HISS predicts that ZnInAsTe (#160) has a theoretical HISS band gap of 1.24 eV and a theoretical E_g^dir − E_g (HISS) of 0.00 eV.